First-principles data

crystal  symmetry  case  functional  remark  result
Al1 N1 O3 Sc2  R3m  start: HSE06  derived from G₀W₀@HSE06  -  Eg(G0W0) − Eg(HSE06) 0.87 eV
Ba2 O7 Sr1 Zr2  C2/m  -  r2SCAN  -  formation energy -3.47 eV per atom
As2 Yb1 Zn2  P-3m1  -  r2SCAN  -  ρ_calc 7.39 g/cm³; formation energy with respect to competing phases -63 meV atom⁻¹; E_coh 2.94 eV per atom; electronic density of states at the Fermi level N(EF) 0.14 per eV per atom
Cs2 F6 Zr1  P-3m1  -  GW (G₀W₀@r2SCAN)  -  theoretical bandgap 11.51 eV
F6 Mn1 Pu1  Fm-3m  -  r2SCAN+U  -  maximum on-site magnetic moment 4.15 μB; energy change from FM to the most stable non-FM ordering 31 meV per magnetic atom
Li1 O4 Re1  Cmc21  -  r2SCAN+U  -  total magnetic moment per atom 0.00 μ_B/atom
Mg2 Mo1 O6 V1  R3  -  r2SCAN  -  ρ_calc 4.69 g/cm³; E_coh 5.64 eV per atom; electronic density of states at the Fermi level N(EF) 0.32 per eV per atom
F1 In1 O1  Fddd  -  DD-r2SCANH with spin-orbit coupling  -  minimum direct energy gap less the fundamental gap with the dielectric-dependent hybrid DD-r²SCANH 0.00 eV
Be2 F8 Zr1  I4/m  -  r2SCAN0  -  atomic volume 12.9 Å^3/atom
F5 La1 O1 V2  P4/mmm  -  r2SCAN+U  -  maximum on-site magnetic moment 2.20 μB; μ_0M_s 0.00 T; energy change from FM to the most stable non-FM ordering -163 meV per magnetic atom
F3 Nb1 O1  Cmcm  -  r2SCAN+rVV10  -  theoretical smallest direct band-gap energy Eg,dir 3.05 eV
Ga9 Gd2 Ru5  I4/mmm  -  r2SCAN  -  ρ_calc 9.47 g/cm³; E_coh 4.62 eV per atom; electronic density of states at the Fermi level N(EF) 0.21 per eV per atom
MgCdZn2Te4  I-4  -  HSE06  -  theoretical bandgap 2.32 eV
Cu3 Fe5 S8  Pmc21  -  r2SCAN  -  maximum on-site magnetic moment 3.38 μB; μ_0M_s 0.00 T; energy change from FM to the most stable non-FM ordering -385 meV per magnetic atom
B8 Ir3 Ru5 Y4  C2  -  PBE  -  total magnetic moment per atom 0.00 μ_B/atom
Co3 Mg2 Ni1  Cmcm  -  r2SCAN  -  maximum on-site magnetic moment 1.84 μB; μ_0M_s 0.76 T; unsigned degree of spin polarisation at EF 56 %; energy change from FM to the most stable non-FM ordering 17 meV per magnetic atom
Mg1 Sc1 Tl1  Cmmm  -  r2SCAN  -  elastic shear modulus 27 GPa; elastic modulus (E) 70 GPa
Mn1 O4 Sn1  P2/c  -  PBE+U  the magnetic order is undecided  maximum on-site magnetic moment 2.76 μB; μ_0M_s 0.53 T; energy change from FM to the most stable non-FM ordering 0.0 meV per magnetic atom
LiAl2BrCl6  Cc  -  r2SCAN+rVV10  -  formation energy -1.79 eV per atom
F6 Na1 Ni1 Rb2  Fm-3m  -  r2SCAN+U  -  atomic volume 14.7 Å^3/atom
Au2 Ca1 La1 Pb2  P-4m2  -  r2SCAN  -  formation energy -0.75 eV per atom
Lu3InO6  R-3  -  r2SCAN  -  total magnetic moment per atom 0.00 μ_B/atom
O5 Ti4  I4/m  compare: mixture  PBE  -  V_atom (PBE) 10.19 Å^3/atom; ΔEf (PBE) -2.697 eV per atom
Rb3SbAs6  R3  -  r2SCAN  -  formation energy -0.41 eV per atom